Computed values

crystal, case, theory, remark, result
amorphous In-Ga oxide (In:Ga = 1:5), "Ga atom (bonded to 6 O; 3.36 Å from the defect) at an O vacancy holding two H (charge +2; as one H on metal and a hydroxyl; the missing O was bonded to 1 In and 3 Ga; nearest metals Ga at 1.9 Å, Ga at 2.2 Å, Ga at 2.3 Å, In at 2.5 Å and Ga at 3.6 Å)", HSE06 on r2SCAN geometries, such values missed their lab check; a learned potential made the glass, ⁷¹Ga quadrupolar coupling constant C_Q 14.9 MHz
amorphous InGaZnO4 (cooled at 3 K/ps), "Ga atom (bonded to 4 O; 2.57 Å from the defect) at interstitial H (charge +1; as a hydroxyl; nearest metals Ga at 2.5 Å, Ga at 2.6 Å, In at 2.6 Å, In at 2.7 Å and In at 2.7 Å)", r²SCAN, such values missed their lab check; a learned potential made the glass, ⁷¹Ga quadrupolar coupling constant C_Q 10.8 MHz; η_Q 0.63
amorphous Ga2O3 (a-Ga2O3), "Ga atom (bonded to 5 O at 1.89 to 1.99 Å), quenched structure 3, no defects", LAK on r2SCAN geometries, such values missed their lab check; a learned potential made the glass, ⁷¹Ga quadrupolar coupling constant C_Q 30.2 MHz
amorphous In-Ga-Zn oxide (In:Ga:Zn = 1:3:2), "Ga atom (neighbours O at 1.85, 1.95, 2.05 and 2.07 Å; H at 1.55 Å; nearest metal Ga at 3.06 Å; 1.55 Å from the defect) at interstitial H (charge -1; as H on metal; nearest metals Ga at 1.5 Å, Zn at 2.6 Å, Ga at 3.0 Å, Ga at 3.0 Å and Ga at 3.1 Å)", HSE06 on r2SCAN geometries, such values missed their lab check; a learned potential made the glass; usually not the lowest form at this charge, ⁷¹Ga quadrupolar coupling constant C_Q -41.3 MHz; η_Q 0.28
amorphous In-Ga-Zn-O (In:Ga:Zn = 1:1:2), "Ga atom (bonded to 4 O; 3.69 Å from the defect) at an O vacancy holding one H (charge -1; as H on metal; the missing O was bonded to 1 In, 1 Ga and 2 Zn; nearest metals Zn at 1.9 Å, Zn at 1.9 Å, In at 2.5 Å, Ga at 2.9 Å and In at 3.4 Å)", HSE06 on r2SCAN geometries, "such values missed their lab check; a learned potential made the glass; it may ionize in a larger cell; metals trap two of the electrons, and in HSE06 such forms are almost never as stable as charge +1; includes a lasting rearrangement of the glass", ⁷¹Ga quadrupolar coupling constant C_Q 21.7 MHz
amorphous In-Ga-Zn-O (In:Ga:Zn = 2:1:1), "Ga atom (bonded to 4 O; 3.97 Å from the defect) at an O vacancy holding one H (charge +1; as H on metal; the missing O was bonded to 2 In and 1 Ga; nearest metals In at 2.1 Å, In at 2.1 Å, Ga at 2.8 Å, Zn at 3.7 Å and Ga at 3.9 Å)", HSE06 on r2SCAN geometries, such values missed their lab check; a learned potential made the glass; includes a lasting rearrangement of the glass, ⁷¹Ga quadrupolar coupling constant C_Q 26.9 MHz
amorphous In-Ga-Zn-O (In:Ga:Zn = 5:1:6), "Ga atom (bonded to 5 O; 4.00 Å from the defect) at an O vacancy holding two H (charge +2; as one H on metal and a hydroxyl; the missing O was bonded to 1 In and 3 Zn; nearest metals Zn at 1.8 Å, In at 2.0 Å, Zn at 2.4 Å, Zn at 2.4 Å and In at 3.6 Å)", r²SCAN, such values missed their lab check; a learned potential made the glass; includes a lasting rearrangement of the glass, ⁷¹Ga quadrupolar coupling constant C_Q -17.1 MHz; η_Q 0.24
amorphous In-Ga-Zn oxide (In:Ga:Zn = 2:1:2), "Ga atom (bonded to 4 O; 3.35 Å from the defect) at interstitial H (charge -1; as H on metal; nearest metals Zn at 1.6 Å, Zn at 1.7 Å, Ga at 2.8 Å, Zn at 3.3 Å and Ga at 3.3 Å)", LAK on r2SCAN geometries, "such values missed their lab check; a learned potential made the glass; usually not the lowest form at this charge; the sign means little, as η is near 1", ⁷¹Ga quadrupolar coupling constant C_Q -12.2 MHz
a-In-Ga-O (cation ratio In:Ga = 1:1), "Ga atom (bonded to 4 O; 2.31 Å from the defect) at interstitial H (charge -1; as a hydroxyl; nearest metals Ga at 2.3 Å, In at 2.5 Å, In at 2.8 Å, In at 3.1 Å and In at 3.4 Å)", r²SCAN, "such values missed their lab check; a learned potential made the glass; metals trap two of the electrons, and in HSE06 such forms are almost never as stable as charge +1; includes a lasting rearrangement of the glass", ⁷¹Ga quadrupolar coupling constant C_Q 13.4 MHz; η_Q 0.87
amorphous In-Ga-Zn-O (In:Ga:Zn = 1:1:4), "Ga atom (bonded to 4 O; 3.92 Å from the defect) at an O vacancy (charge 0; the missing O was bonded to 4 Zn; nearest metals Zn at 1.5 Å, Zn at 1.8 Å, Zn at 1.9 Å, Zn at 2.8 Å and Zn at 3.3 Å)", HSE06 on r2SCAN geometries, such values missed their lab check; a learned potential made the glass, ⁷¹Ga quadrupolar coupling constant C_Q -13.5 MHz
a-Ga-Zn-O (cation ratio Ga:Zn = 2:1), "Ga atom (bonded to 5 O at 1.87 to 2.19 Å), quenched structure 1, no defects", r2SCAN with semicore states, such values missed their lab check; a learned potential made the glass, ⁷¹Ga quadrupolar coupling constant C_Q 8.7 MHz
amorphous In-Ga-Zn-O (In:Ga:Zn = 2:2:1), "Ga atom (bonded to 4 O at 1.82 to 1.85 Å), quenched structure 8, no defects", LAK on r2SCAN geometries, such values missed their lab check; a learned potential made the glass, ⁷¹Ga quadrupolar coupling constant C_Q 13.9 MHz
amorphous In-Ga-Zn oxide (In:Ga:Zn = 1:2:1), "Ga atom (bonded to 4 O; 2.83 Å from the defect) at an O vacancy holding one H (charge +1; as H on metal; the missing O was bonded to 1 In, 1 Ga and 1 Zn; nearest metals Ga at 1.8 Å, In at 2.1 Å, Zn at 2.5 Å, Ga at 2.8 Å and Zn at 3.4 Å)", r²SCAN, such values missed their lab check; a learned potential made the glass, ⁷¹Ga quadrupolar coupling constant C_Q 20.7 MHz; η_Q 0.37
a-Ga-Zn-O (cation ratio Ga:Zn = 5:1), "Ga atom (bonded to 4 O; 2.99 Å from the defect) at interstitial H (charge -1; as H on metal; nearest metals Ga at 1.6 Å, Ga at 2.1 Å, Ga at 3.0 Å, Ga at 3.1 Å and Zn at 3.3 Å)", LAK on r2SCAN geometries, such values missed their lab check; a learned potential made the glass; usually not the lowest form at this charge; includes a lasting rearrangement of the glass, ⁷¹Ga quadrupolar coupling constant C_Q 14.7 MHz
amorphous In-Ga-Zn-O (In:Ga:Zn = 1:4:1), "Ga atom (bonded to 4 O; 3.35 Å from the defect) at an O vacancy (charge +2; the missing O was bonded to 1 In and 2 Ga; nearest metals Ga at 2.6 Å, In at 2.7 Å, Ga at 3.1 Å, Ga at 3.3 Å and Zn at 3.4 Å)", LAK on r2SCAN geometries, such values missed their lab check; a learned potential made the glass; includes a lasting rearrangement of the glass, ⁷¹Ga quadrupolar coupling constant C_Q -10.3 MHz